Formula	Symmetry	System	experiment	Method	Remark	Result
Zr2Se	P63/mmc	(10-10) surface	-	r2SCAN meta-GGA	-	surface energy 1.51 J m-2
Hf2Al	I4/mcm, #140	(0 0 1) surface	-	r2SCAN meta-GGA	-	vacuum work function 4.53 eV
V3O7(OH)	P21/m, #11	-	-	r²SCAN+rVV10	-	crystallographic density Dx 3.56 g/cm³; E_hull (compound itself excluded from the hull) 27 meV per atom; atomization energy per atom 5.63 eV/atom
Ni5Cu6	C2/m, #12	(5 1 -1) surface	-	r2SCAN meta-GGA	-	vacuum work function 4.91 eV
MgZrIn	Amm2	-	-	r2SCAN meta-GGA	-	crystallographic density Dx 5.86 g/cm³; E_hull (compound itself excluded from the hull) 21 meV per atom; atomization energy per atom 3.57 eV/atom; density of states at the Fermi energy 0.38 per eV per atom
Gd12BiNb3O28	C2/m, #12	-	-	r2SCAN meta-GGA	the magnetic order is undecided	magnetic moment per atom 0.64 μB/atom
manganese metasilicate (MnSiO3)	C2/c, #15	-	-	r²SCAN+U	-	elongation ratio of the Wulff shape 1.256; flatness of the equilibrium crystal shape 1.21; area fraction of the dominant facet family in the Wulff shape 52 %; surface energy weighted by Wulff facet area fractions 0.97 J m-2; nanoparticle formation energy (size 5 nm) -2.610 eV/atom; sphericity (Wulff construction) 0.88
lithium oxide (Li2O)	P42/mnm, #136	-	Li2O (Fm-3m): density 2.013 g/cm³ (given as specific gravity), cohesive energy 275.99 kcal/mol (single crystal, 0 K)	r2SCAN meta-GGA	-	crystallographic density Dx 1.77 g/cm³; atomization energy per atom 3.91 eV/atom
La2MgSnO6	R-3, #148	-	-	HSE06 hybrid DFT	-	calculated E_gap 6.04 eV
kesterite Ag2CdSnS4	-	-	-	HSE06 hybrid DFT	-	calculated E_gap 1.54 eV
distrontium germanide (Sr2Ge)	Pnma, #62	(0 1 0) surface	-	HSE06, as a correction to r²SCAN+rVV10	-	HSE06 depth of the valence band maximum below the vacuum level 2.91 eV; HSE06 electron affinity 2.17 eV
ZrTaRu2	P4/mmm, #123	-	-	r2SCAN meta-GGA	the magnetic order is undecided	largest local moment 0.23 μB; saturation magnetic polarisation Js 0.07 T; absolute spin polarisation at the Fermi level 39 %; E(lowest non-FM order) − E(FM) 1 meV per magnetic atom
PbSnTeSe	R3m, #160	(11-20) surface	-	RPBE	relaxed again to a volume 14% larger than its try's	DFT (RPBE) adsorption energy for H* 1.05 eV
Er2NiCu	Amm2, #38	-	-	r2SCAN meta-GGA	-	K0 82 GPa
CaMnF6	R-3, #148	-	-	r²SCAN+U	-	elongation ratio of the Wulff shape 1.096; flatness of the equilibrium crystal shape 1; area fraction of the dominant facet family in the Wulff shape 93 %; surface energy weighted by Wulff facet area fractions 0.37 J m-2; nanoparticle formation energy (size 5 nm) -3.168 eV/atom; sphericity (Wulff construction) 0.83
LuPt2Cu3	R3m	-	-	r²SCAN+rVV10	-	heat of formation -0.58 eV/atom
monoclinic gadolinium molybdate	-	-	-	r²SCAN+U+rVV10	the magnetic order is undecided	largest local moment 6.88 μB; saturation magnetic polarisation Js 0.71 T; E(lowest non-FM order) − E(FM) 0.0 meV per magnetic atom
gadolinium dicarbide (GdC2)	I4/mmm, #139	(0 0 1) surface	-	r2SCAN meta-GGA	-	r2SCAN E_ads(NH3, molecular) -0.75 eV
Ba2Au17	R-3m, #166	-	-	r2SCAN meta-GGA	-	mean atomic volume 20.4 Å³/atom
Ti3B4	Immm, #71	dilute limit of Hf doping	-	r2SCAN meta-GGA	-	Hf solution enthalpy 0.09 eV; dissolution energy of hafnium at saturation 0.18 eV; change in crystal volume on incorporating a single hafnium impurity 4.5 Å³
RaCo2V2O8	I41/acd	-	-	r²SCAN+U	-	magnetic moment per atom 0.00 μB/atom
NaSbTe2	R-3m, #166	-	-	r2SCAN meta-GGA	-	heat of formation -0.54 eV/atom
Pd6Al	R-3m	(10-17) surface	-	r²SCAN+rVV10	-	surface energy 1.79 J m-2
CuMgVO4	Cmcm, #63	-	-	r2SCAN meta-GGA	-	heat of formation -2.28 eV/atom